Computed values

| Formula | Case | Method | Remark | O share of the CB edge [%] | Minority-spin CBM minus majority-spin CBM [eV] |
|---|---|---|---|---|---|
| AlP:O (F-43m, N_O = 7.6×10²⁰ cm⁻³, 3.12% of P sites) | neutral dopants in a periodic supercell, lattice constants fixed at the undoped r2SCAN values, 3m site symmetry, without SOC | HSE06 on r2SCAN geometries | not checked against measurements | 1.4 | -0.097 |